Simulation summary

GGA-PBEsol gives neutral Vac_Ru in Hf2RuZn (P4/mmm) (32-atom cell, μ_i = μ_i(pure element)) a formation energy of 2.1 eV. GGA-PBEsol gives neutral Ni_As in YNi4As2 (P42/mnm) (28-atom cell, μ_i = μ_i(pure element)) a formation energy of 2.1 eV. r²SCAN gives neutral Vac_Sc (3-fold site) in Sc3P2Bi (P63/mmc) (36-atom cell, μ_i = μ_i(pure element)) a formation energy of 3.7 eV. r²SCAN predicts that a neutral In-on-P antisite (site 3 of 7) in InGa4Al2P7 (R3m) (42-atom cell, from the pure elements) has a formation energy of 4.3 eV. r2SCAN+rVV10 predicts that neutral Sc_Cr in RbScCr2O8 (C2/m) (36-atom cell, μ_i = μ_i(pure element)) (remark: doubtful: it includes the strain energy of another functional's geometry) has a formation energy of 1.0 eV. HSE gives a neutral Bi vacancy (next to 3 Al and 1 Ga) in GaAlBi2 (R3m) (28-atom cell, from the pure elements) (remark: doubtful: it includes the strain energy of another functional's geometry) a formation energy of 3.2 eV. MACE-MPA-0 (machine-learned potential) predicts that neutral Vac_N in CrTi3C3N (Cm) (32-atom cell, μ_i = μ_i(pure element)) (remark: doubtful) has a formation energy of 1.3 eV. r²SCAN gives neutral Vac_K (9-fold site) in KTaS5 (P21/c) (56-atom cell, μ_i = μ_i(pure element)) a formation energy of 3.8 eV. r²SCAN gives neutral As_Au in Ti4AuC2As (P-6m2) (32-atom cell, μ_i = μ_i(pure element)) a formation energy of -0.7 eV. HSE predicts that a neutral Y vacancy in YPd5Te (P4/mmm) (28-atom cell, from the pure elements) (remark: doubtful: it includes the strain energy of another functional's geometry) has a formation energy of 5.0 eV. GGA-PBEsol gives neutral H_i in ZrSb (Cmcm) (36-atom simulation cell, Sb-rich chemical potentials) a formation energy of -1.1 eV. HSE predicts that a neutral Si vacancy (next to 2 Si, 2 Ti, 4 V and 3 Zr) in Zr3Ti3V4Si6 (Amm2) (32-atom cell, from the pure elements) (remark: doubtful: it includes the strain energy of another functional's geometry) has a formation energy of 4.1 eV. HSE gives a neutral F vacancy (site 2 of 3) in K3Ag2F7 (Ccce) (24-atom cell, from the pure elements) (remark: doubtful: it includes the strain energy of another functional's geometry) a formation energy of 2.0 eV. r²SCAN gives neutral Vac_Nb (site 2 of 2) in Nb2WCo9 (R3m) (36-atom cell, μ_i = μ_i(pure element)) a formation energy of 2.2 eV. PET-OMAD-S (machine-learned potential) predicts that neutral Vac_In in MgInAl (I4mm) (27-atom cell, μ_i = μ_i(pure element)) has a formation energy of 0.4 eV. r²SCAN gives neutral Te_Se in Ag2CdSiSeTe3 (Cm) (32-atom cell, μ_i = μ_i(pure element)) a formation energy of 0.4 eV.